formula & space group & method & mixing energy relative to Mn3InC and Mn3GaC in the Pm-3m structure [meV/atom] & νH & longitudinal wave velocity of the polycrystalline aggregate [km s⁻¹] & polycrystalline shear wave velocity [km s⁻¹] & θD from elastic constants [K] \\
\hline
ordered Mn3In0.5Ga0.5C & No. 225 & PBEsol & 10.86 & 0.259 & 7.098 & 4.049 & 601.2 \\